With HSE, we obtain for the (11-20) surface of MgLaCuP2 (P3m1) (8.2 Å film) an EA of 2.70 eV.
With r²SCAN, we obtain for the (11-20) surface of MgZr3Rh4 (R-3m) (6.8 Å film) a work function Φ of 4.10 eV.